Relaxed structures from a DFT study of the reaction N (adatom) + Si (top layer) → N (top layer) + Si (adatom) (incorporation of an adatom) on clean Si(001)-2×1, strained by +3.0% in its plane

They can include metastable forms and reference structures, such as a clean host or a free molecule. Learned potentials proposed many of the starting structures, and made any amorphous part.

A slab (H32NSi112, net moment 1 μB), relaxed in r2SCAN+rVV10 with the first 64 atoms held:
145
Lattice="15.836 0 0 0 15.836 0 0 0 22.5" pbc="T T F"
H 1.98 0.826 6
H 5.939 0.826 6
H 9.898 0.826 6
H 13.857 0.826 6
H 1.98 3.134 6
H 5.939 3.134 6
H 9.898 3.134 6
H 13.857 3.134 6
H 1.98 4.785 6
H 5.939 4.785 6
H 9.898 4.785 6
H 13.857 4.785 6
H 1.98 7.093 6
H 5.939 7.093 6
H 9.898 7.093 6
H 13.857 7.093 6
H 1.98 8.743 6
H 5.939 8.743 6
H 9.898 8.743 6
H 13.857 8.743 6
H 1.98 11.052 6
H 5.939 11.052 6
H 9.898 11.052 6
H 13.857 11.052 6
H 1.98 12.703 6
H 5.939 12.703 6
H 9.898 12.703 6
H 13.857 12.703 6
H 1.98 15.011 6
H 5.939 15.011 6
H 9.898 15.011 6
H 13.857 15.011 6
Si 1.98 1.98 6.943
Si 5.939 1.98 6.943
Si 9.898 1.98 6.943
Si 13.857 1.98 6.943
Si 1.98 5.939 6.943
Si 5.939 5.939 6.943
Si 9.898 5.939 6.943
Si 13.857 5.939 6.943
Si 1.98 9.898 6.943
Si 5.939 9.898 6.943
Si 9.898 9.898 6.943
Si 13.857 9.898 6.943
Si 1.98 13.857 6.943
Si 5.939 13.857 6.943
Si 9.898 13.857 6.943
Si 13.857 13.857 6.943
Si 0 1.98 8.273
Si 3.959 1.98 8.273
Si 7.918 1.98 8.273
Si 11.877 1.98 8.273
Si 0 5.939 8.273
Si 3.959 5.939 8.273
Si 7.918 5.939 8.273
Si 11.877 5.939 8.273
Si 0 9.898 8.273
Si 3.959 9.898 8.273
Si 7.918 9.898 8.273
Si 11.877 9.898 8.273
Si 0 13.857 8.273
Si 3.959 13.857 8.273
Si 7.918 13.857 8.273
Si 11.877 13.857 8.273
Si 3.981 -0.001 9.606
Si 15.792 0.002 9.596
Si 4.01 3.97 9.615
Si 7.897 3.961 9.599
Si 11.915 3.958 9.61
Si 15.807 3.965 9.613
Si 3.963 7.922 9.589
Si 7.871 7.921 9.575
Si 11.928 7.918 9.56
Si 15.792 7.92 9.598
Si 4.019 11.865 9.605
Si 7.885 11.878 9.59
Si 11.924 11.879 9.597
Si 15.814 11.871 9.611
Si 7.888 15.829 9.615
Si 11.878 15.831 9.617
Si 9.912 7.915 10.735
Si 9.9 3.93 10.838
Si 1.994 3.967 10.843
Si 1.955 7.932 10.84
Si 2.01 11.872 10.827
Si 9.899 11.904 10.798
Si 1.96 15.829 10.838
Si 9.875 15.802 10.899
Si 13.839 0.002 11.014
Si 5.909 7.935 10.987
Si 13.839 7.929 11.015
Si 5.972 11.848 11.048
Si 13.862 11.868 11.043
Si 5.932 15.826 11.029
Si 5.977 3.992 11.053
Si 13.856 3.977 11.058
Si 9.921 5.942 12.015
Si 9.914 9.9 11.96
Si 1.959 1.984 12.118
Si 1.96 5.947 12.124
Si 1.984 9.906 12.124
Si 1.984 13.847 12.11
Si 9.877 1.971 12.16
Si 9.888 13.806 12.174
Si 5.95 1.985 12.399
Si 13.851 1.971 12.412
Si 5.989 6.027 12.418
Si 13.829 5.991 12.43
Si 5.977 9.839 12.443
Si 13.819 9.877 12.432
Si 5.923 13.834 12.41
Si 13.871 13.863 12.396
Si 8.165 6.317 13.532
Si 8.197 9.576 13.504
Si 0.111 1.879 13.618
Si 3.852 1.998 13.585
Si 8.017 2.005 13.644
Si 11.753 1.979 13.618
Si 3.865 5.953 13.593
Si 11.682 6.012 13.601
Si 0.104 6.06 13.625
Si 0.106 9.813 13.628
Si 11.631 9.876 13.56
Si 3.851 10.003 13.643
Si 3.832 13.726 13.628
Si 8 13.693 13.633
Si 11.788 13.806 13.611
Si 0.126 13.931 13.61
N 8.767 7.944 14.104
Si 2.914 7.974 14.331
Si 1.015 11.868 14.317
Si 2.936 15.785 14.304
Si 0.811 3.97 14.427
Si 8.78 4.148 14.43
Si 10.549 7.945 14.512
Si 3.103 3.973 14.63
Si 11.024 3.999 14.593
Si 8.738 15.761 14.603
Si 11.034 15.8 14.624
Si 8.64 11.644 14.756
Si 11.174 11.839 14.799
Si 0.717 15.819 14.949
Si 0.694 7.938 14.988
Si 3.247 11.87 15.024
Si 9.812 12.674 16.456

A slab (H32NSi112, net moment 1 μB), relaxed in r2SCAN+rVV10 with the first 64 atoms held:
145
Lattice="15.836 0 0 0 15.836 0 0 0 22.5" pbc="T T F"
H 1.98 0.826 6
H 5.939 0.826 6
H 9.898 0.826 6
H 13.857 0.826 6
H 1.98 3.134 6
H 5.939 3.134 6
H 9.898 3.134 6
H 13.857 3.134 6
H 1.98 4.785 6
H 5.939 4.785 6
H 9.898 4.785 6
H 13.857 4.785 6
H 1.98 7.093 6
H 5.939 7.093 6
H 9.898 7.093 6
H 13.857 7.093 6
H 1.98 8.743 6
H 5.939 8.743 6
H 9.898 8.743 6
H 13.857 8.743 6
H 1.98 11.052 6
H 5.939 11.052 6
H 9.898 11.052 6
H 13.857 11.052 6
H 1.98 12.703 6
H 5.939 12.703 6
H 9.898 12.703 6
H 13.857 12.703 6
H 1.98 15.011 6
H 5.939 15.011 6
H 9.898 15.011 6
H 13.857 15.011 6
Si 1.98 1.98 6.943
Si 5.939 1.98 6.943
Si 9.898 1.98 6.943
Si 13.857 1.98 6.943
Si 1.98 5.939 6.943
Si 5.939 5.939 6.943
Si 9.898 5.939 6.943
Si 13.857 5.939 6.943
Si 1.98 9.898 6.943
Si 5.939 9.898 6.943
Si 9.898 9.898 6.943
Si 13.857 9.898 6.943
Si 1.98 13.857 6.943
Si 5.939 13.857 6.943
Si 9.898 13.857 6.943
Si 13.857 13.857 6.943
Si 0 1.98 8.273
Si 3.959 1.98 8.273
Si 7.918 1.98 8.273
Si 11.877 1.98 8.273
Si 0 5.939 8.273
Si 3.959 5.939 8.273
Si 7.918 5.939 8.273
Si 11.877 5.939 8.273
Si 0 9.898 8.273
Si 3.959 9.898 8.273
Si 7.918 9.898 8.273
Si 11.877 9.898 8.273
Si 0 13.857 8.273
Si 3.959 13.857 8.273
Si 7.918 13.857 8.273
Si 11.877 13.857 8.273
Si 3.98 0.009 9.583
Si 7.895 -0.001 9.595
Si 11.907 0.002 9.614
Si 15.813 0.003 9.599
Si 4.004 3.968 9.632
Si 7.881 3.958 9.614
Si 11.884 3.952 9.615
Si 15.791 3.965 9.607
Si 4.001 7.921 9.579
Si 7.893 7.923 9.584
Si 11.928 7.925 9.587
Si 15.82 7.918 9.603
Si 3.978 11.854 9.601
Si 7.88 11.875 9.597
Si 11.913 11.874 9.59
Si 15.797 11.869 9.598
Si 1.988 0.002 10.837
Si 1.966 3.975 10.844
Si 2.01 7.917 10.824
Si 9.912 7.951 10.792
Si 1.964 11.859 10.841
Si 9.901 11.907 10.815
Si 9.871 3.915 10.875
Si 9.893 15.831 10.86
Si 5.929 0.021 10.977
Si 13.872 0.003 11.027
Si 13.83 3.978 11.036
Si 5.939 7.928 10.993
Si 13.871 7.919 11.022
Si 5.93 11.812 11.014
Si 13.847 11.853 11.021
Si 5.971 3.988 11.091
Si 9.908 5.947 12.045
Si 1.962 1.981 12.118
Si 1.99 5.952 12.122
Si 1.992 9.883 12.121
Si 9.903 9.942 12.059
Si 1.974 13.855 12.112
Si 9.946 13.854 12.122
Si 9.849 1.944 12.202
Si 5.892 13.839 12.26
Si 5.968 1.961 12.432
Si 13.862 1.995 12.405
Si 13.834 5.971 12.427
Si 13.846 9.87 12.421
Si 13.898 13.836 12.377
Si 5.974 6.035 12.452
Si 5.979 9.827 12.459
Si 7.951 13.736 13.398
Si 3.854 1.964 13.584
Si 11.77 1.957 13.62
Si 0.117 2.085 13.62
Si 0.115 5.873 13.622
Si 11.689 6.033 13.606
Si 3.848 6.085 13.647
Si 8.156 6.317 13.563
Si 8.165 9.639 13.618
Si 3.852 9.755 13.644
Si 11.702 9.873 13.594
Si 0.121 9.968 13.621
Si 0.132 13.742 13.608
Si 11.825 13.837 13.577
Si 3.873 13.861 13.569
Si 8.017 1.91 13.752
N 8.766 7.964 14.124
Si 2.948 4.019 14.302
Si 1.019 7.92 14.336
Si 2.954 11.817 14.294
Si 0.823 15.83 14.421
Si 10.935 3.991 14.458
Si 8.698 4.113 14.515
Si 10.546 7.963 14.547
Si 11.101 11.87 14.641
Si 3.113 15.825 14.63
Si 11.103 15.784 14.676
Si 8.741 11.859 14.802
Si 8.732 15.592 14.837
Si 0.726 3.982 14.951
Si 0.731 11.856 14.954
Si 3.243 7.921 15.057
Si 7.54 13.73 15.772
